formula  space group  system  functional  remark  result
silicon (100) surface (2×1) whose dimers each carry one hydrogen atom and one OH group, with all the groups on the same side of the row  -  surface Si atom (bonded to O and 2 Si, and to N of the adsorbate; 1.4 Å below the adsorbate-free surface's top heavy atom) beside reacted Sn(NMe2)4 (split into C6H19N3Sn (with H from the slab, on Si) and C2H6N (on Si)), coverage 0.85 per nm²  PBEsol ΔSCF on r²SCAN+rVV10 geometries  its lab check passed, but had no case like this; other products may be lower  Si 2p3/2 XPS peak position on a binding-energy scale zeroed at the adsorbate-free surface's vacuum level and calibrated with one measured line 104.91 eV; E_B(Si 2p3/2) − E_B(substrate Si 2p3/2) 1.20 eV
a-InGaZnO4 cooled at a rate of 3 × 10¹² K/s  -  O atom (bonded to 1 In, 1 Ga and 1 Zn at 1.84 to 2.19 Å), defect-free, quenched sample 1  r2SCAN  such values missed their lab check; a learned potential made the glass  ¹⁷O quadrupolar coupling constant C_Q -2.48 MHz; quadrupolar asymmetry 0.54
the reaction MoCl5* + Si* → MoCl4* + SiCl* on Si-terminated Mo3Si(110)  -  -  optB88-vdW//rev-vdW-DF2  this method puts whole depositions too far uphill  ΔE of reaction with adsorbates at infinite separation -0.38 eV
amorphous In-Ga-Zn oxide (In:Ga:Zn = 1:1:2)  -  Zn atom (bonded to 4 O at 1.93 to 2.11 Å) (the lower in coupling of 2 such), defect-free, quenched sample 4  LAK on r²SCAN geometries  such values missed their lab check; a learned potential made the glass  ⁶⁷Zn C_Q -24.8 MHz
amorphous Si2N2O slab bearing NH2 (1.7 nm⁻²), OH (3.4 nm⁻²) and NH (3.4 nm⁻²)  -  reaction O-H* + Ge2H6 → O-GeH2(GeH3)* + H2, 1.18 nm² cell  HSE06-D3(BJ)//r²SCAN+rVV10  not checked against measurements; its edge-sharing tetrahedra may be unusually reactive; one patch of a glass that a learned potential made; the slab has a lower form  adsorbed-product state energy with respect to the isolated reactants -0.36 eV; net reaction energy with reactants and products at infinite separation -0.29 eV; reaction energy from the separated reactants to the separated products, with the surface annealed -0.37 eV; reaction energy for desorption of the gaseous product 0.07 eV
the reaction AlH2(hfac)* → AlH2* + hfac* on Ru(0001)  -  hfac: hexafluoroacetylacetonate  optB88-vdW//rev-vdW-DF2  this method puts whole depositions too far uphill  ΔE of reaction with adsorbates at infinite separation 1.00 eV
solid W(C16H20)H2 (C16H20 has SMILES CC(C)(c1ccc[cH-]1)C(C)(C)c1ccc[cH-]1)  -  molecular crystal, space group C2/c, 4 formula units per primitive cell, hypothetical packing copied from the Mo analogue  rev-vdW-DF2  -  mean distance between bonded tungsten and carbon atoms 2.289 angstrom; intermolecular d_min(C···H) 2.79 angstrom; shortest intermolecular d(H···H) 2.26 angstrom; shortest intermolecular d(C···C) 3.45 angstrom; intermolecular d_min(W···C) 4.29 angstrom
non-crystalline Al2O3 with 7.2 surface OH groups per square nanometer  -  reaction OH* + HCOOH → O2CH* + H2O, 1.11 nm² cell  r²SCAN+rVV10  one patch of a glass that a learned potential made; the slab has a lower form  Bader charge on the reacting Al atom in the transition state 2.59 e; Bader charge on the reacting H atom in the transition state 0.66 e
the gas-phase reaction ZrCl3(SMe) → ZrCl3 + SMe  -  -  a collision-limit estimate on ωB97M-V//PBE0-D3(BJ)  not checked against measurements  log10 of the upper-bound first-order rate constant (s⁻¹) in the high-pressure limit at 200 °C -19.3; log10 of the upper-bound first-order rate constant (s⁻¹) in the high-pressure limit at 300 °C -12.8; log10 of the upper-bound first-order rate constant (s⁻¹) in the high-pressure limit at 400 °C -8.2
amorphous SiO2 after drying, with exposed, strained Si and a free OH coverage of 1.4 per nm²  -  reaction PH2(tBu) → C4H10P* + H* (by P-H scission, with the H going to the surface's O, opening one of the surface's Si-O bonds; PH2(tBu) = (tert-butyl)phosphine), 1.45 nm² cell  HSE06-D3(BJ)//r²SCAN+rVV10  r2SCAN+rVV10 missed its lab check on barriers; one patch of a glass that a learned potential made; the slab has a lower form  ΔE‡ (from the adsorbed state) 0.98 eV; transition-state level, with the zero of energy at the separated reactants -0.39 eV
Al/Rh-terminated RhAl(110) with one outermost Al atom replaced by Si  -  -  BEEF-vdW on rescaled rev-vdW-DF2 geometries  the same calculation in rev-vdW-DF2 missed its lab check on pure metals  E_sub (Si replacing Al, solid Si and Al as references) 0.33 eV; ΔE_seg (this site minus the equivalent site at 4.3 Å depth) -0.47 eV
O solute atom in the Σ9 (221)/[1-10] symmetric tilt GB of face-centred cubic Cu  -  one solute atom per 0.77 nm²  r2SCAN  not checked against measurements  ΔE_seg,FS of an interstitial solute from bulk Cu, no solute repositioning after cleavage (negative if bound) -1.83 eV
a-Si3N4 surface bearing 4.3 NH2 groups and 4.3 NH groups per nm²  -  reaction Mo(CO)6 → Mo(CO)5* + CO at a full inhibitor layer of trichloro(propyl)silane (bound by Si(nPr)Cl3 + H* → SiC3H7Cl2* + HCl; 2.6 per nm²), 1.16 nm² cell, gas at 10 Pa  transition-state theory on rev-vdW-DF2//r²SCAN+rVV10  not checked against measurements; its edge-sharing tetrahedra may be unusually reactive; one patch of a glass that a learned potential made; the slab has a lower form; with estimated vibrations  log10(net TOF / s⁻¹) at 150 °C, without competing reactions -25.0; log10(net TOF / s⁻¹) at 250 °C, without competing reactions -20.3; log10(net TOF / s⁻¹) at 350 °C, without competing reactions -17.0
AlN(10-10), with one NH2 on each top Al and one H on each top N  -  band of the scissor of NH2 bonded to Al and Hf (one mode per cell) at the reacting site after the step N-H* + Hf(NEtMe)4 → N-Hf(NEtMe)3* + HNEtMe, 0.9 nm² cell  PBEsol  not checked against measurements; the product may have lower forms; rough, from few k-points  per-cell infrared absorption intensity summed over x and y in the surface plane 20 km/mol
the gas-phase ion-pair formation e⁻ + Zr(OtBu) → Zr⁺ + OtBu⁻ + e⁻  -  -  ωB97M-V//ωB97X-D3(BJ)  not checked against measurements; an atom's spin-orbit lowering may be too small  E_th (thermochemical, 0 K) 9.66 eV
wurtzite Al0.67Sc0.33N(0001) film sandwiched between two Al(111) electrodes under short-circuit boundary conditions  -  8 cation planes thick, ordered alloy with zigzag chains of the rarer cation, fcc Al strained to fit the film, abrupt single-domain model, with 1/3 N added for each outermost cation at its top interface, at the bottom electrode  PBEsol with a finer k-mesh on r²SCAN+rVV10 geometries  the same calculation in r2SCAN+rVV10 missed its lab check; an electrode reconstructed; includes any change in the interface's bonding  change in the interfacial barrier E_C − E_F on ferroelectric switching (P away from minus toward the electrode) -0.22 eV
gaseous WHCl3  -  name: trichlorohydridotungsten  ωB97X-D3(BJ)  -  W–H distance 1.669 angstrom; tungsten–chlorine distance (centre to ligand) 2.242 angstrom; chlorine–tungsten–chlorine angle 117 °; Cl–W–H angle 100 °
neutral Al atom interacting with a neutral Mn atom in vacuum  -  lowest electronic state found, spin-unrestricted  scalar-relativistic LDA  unlike r2SCAN's  number of spin-up minus spin-down electrons with the atoms 0.9 Å apart 0.00; number of spin-up minus spin-down electrons with the atoms 1.2 Å apart 2
gaseous TiMeF2  -  name: difluoro(methyl)titanium  ωB97X-D3(BJ)  -  Ti–C distance 2.083 angstrom; titanium–fluorine distance (centre to ligand) 1.785 angstrom; smallest carbon–titanium–fluorine angle 116 °; maximum C–Ti–F valence angle 117 °; fluorine–titanium–fluorine angle 126 °
non-crystalline Ga-Zn oxide of metal composition Ga:Zn = 1:1  -  Zn atom (bonded to 4 O; to 5 O without the defect; 3.95 Å from the defect) at interstitial H (charge -1; as a hydroxyl; nearest metals Ga at 2.4 Å, Zn at 2.4 Å, Zn at 2.7 Å, Zn at 3.1 Å and Zn at 3.2 Å)  LAK on r²SCAN geometries  such values missed their lab check; a learned potential made the glass; metals trap two of the electrons, and in HSE06 such forms are almost never as stable as charge +1; includes a lasting rearrangement of the glass; the sign means little, as η is near 1  ⁶⁷Zn C_Q 22.1 MHz
clean (10-10)-oriented InN surface  -  reaction Be (adatom) + In (top layer) → Be (top layer) + In (adatom) (an adatom's exchange into the top layer), 1.61 nm² cell  r²SCAN+rVV10  a carrier lies partly on the slab's underside  ZPE correction to the barrier -0.02 eV; ΔZPE of reaction 0.01 eV
interstitial N at the Σ5 (310)[001] symmetric tilt grain boundary in CsCl-type RuAl  -  1.18 solute atoms per nm²  PBEsol  not checked against measurements  ΔE_seg, most stable site, referenced to the like site in bulk RuAl (negative for binding) -0.68 eV
orthorhombic Ni5P3Sr  Cmcm  r2SCAN structure, axes a < c < b  LAK + Boltzmann transport with a constant relaxation time  the same calculation in r2SCAN missed its lab check on Hall coefficients for a constant mean free path; a component's sign depends on the scattering that is assumed  normal Hall coefficient at 295 K (low field along a, negative for n-type conduction) 4.60 ×10⁻¹⁰ m³/C; ordinary Hall effect (OHE) coefficient in a weak b-axis magnetic field at 295 K (negative for electrons) -0.117 ×10⁻¹⁰ m³/C; 295 K low-field ordinary Hall coefficient (B along c, electrons negative, holes positive) 3.87 ×10⁻¹⁰ m³/C; direction-averaged initial slope dρ_H/dB of the ordinary Hall resistivity at 295 K (negative if electron-like) 2.78 ×10⁻¹⁰ m³/C
AsIn  -  niobium atom occupying an indium lattice site (Nb_In)  DD-RSH-CAM  this method missed its lab check on levels  300 K emission peak width (FWHM) for capture of a VBM hole by the 0 charge state 0.19 eV